NH/TiN(111) (1 ML, adsorbed at the next-layer N sites), reaction N-H* + MoO2Cl2 → N-MoO2Cl* + HCl, A = 0.93 nm² per cell by rev-vdW-DF2//r²SCAN+rVV10 (remark: r2SCAN+rVV10 missed its lab check on barriers; crowded by its periodic images; the adsorbed molecule is an ion) -> activation energy Ea referenced to the adsorbed state 1.17 eV